Q: What does HISS give for the vacancy–H complex (V_{O}–Hᵢ) in baddeleyite-type hafnia (on the O site with 3 Hf neighbours at a mean 2.08 Å, net spin 1 μB at charge +2 and 0 μB at charge +1, in a metastable form at charge +1) (remark: one charge is never the lowest (negative U); the pair isn't bound at some charges; the host also self-traps holes; such values missed their lab check)?
A: The vertical optical emission energy, defect to valence band, charge +1 before capture is 3.48 eV and the Franck-Condon photoionization energy for hole release from charge +2 is 5.69 eV.